First-principles data

| formula | space group | method | permittivity at 633 nm (ε1) | permittivity at 633 nm (ε2) |
|---|---|---|---|---|
| CaPt3P | I4mm | r²SCAN | -2.9 | 21 |
| rhombohedral Zn15Ag2Sc2 | R-3m | r²SCAN | -0.68 | 20 |
| orthorhombic Zn4Mg3Ca | Pmma | r²SCAN | -24 | 16 |
| Ta4WIr5 | P4/mmm | r²SCAN | 13 | 17 |
| cubic PdNiLi2H6 | Fm-3m | r²SCAN | -0.67 | 14 |
| tetragonal Nb5Si2P | I4/mcm | r²SCAN | -0.64 | 19 |
| YPd4CuGa2 | R-3m | r²SCAN | -7.3 | 11 |
| HfNbFe2 | Fm-3m | r²SCAN | 3.7 | 31 |
| orthorhombic In3Ag3Zr2 | Pmmm | r²SCAN | 4.2 | 12 |
| TiIrAu | Cmcm | r²SCAN | 9.4 | 28 |
| monoclinic Co2Ti3Zr2 | C2/m | r²SCAN | -0.50 | 25 |
| tetragonal Al4Pd3La2Si | P-4m2 | r²SCAN | -3.0 | 19 |
| tetragonal Ir4RhSc5 | P4/mmm | r²SCAN | -9.3 | 12 |
| cubic AlZnAgY | F-43m | r²SCAN | -3.1 | 37 |
| orthorhombic AlMg | Pmma | r²SCAN | -41 | 25 |
| BaCa2Au9 | R-3m | r²SCAN | -11 | 8.5 |
| monoclinic SnAg5 | C2 | r²SCAN | -18 | 14 |
| tetragonal Bi4Pd | P4/nbm | r2SCAN+rVV10 | -5.5 | 33 |
| TiPd3Pt4 | I4/mmm | r²SCAN | -15 | 31 |
| trigonal Ga2Pd2ScCa | P-3m1 | r²SCAN | 0.54 | 11 |
| tetragonal Ga4Zn5 | I4/mmm | r²SCAN | -42 | 27 |
| C15 Mg2La | - | r²SCAN | -14 | 18 |
| LaCu3Ga2 | Cmmm | r²SCAN | -8.5 | 21 |
| triclinic W5V4Ta2 | P-1 | r²SCAN | -0.80 | 24 |